compound & symmetry & method & result \\
\hline
Ga4 Sn1 Zn2 & C2/m & r2SCAN & real part of the relative permittivity at 633 nm -50; optical dielectric constant (imaginary part, 633 nm) 34 \\
C$_{15}$H$_{10}$O$_2$ & P$\bar{1}$ & r2SCAN+rVV10 & valence-band separation E$_{v1}$ − E$_{v2}$ 0.36 eV \\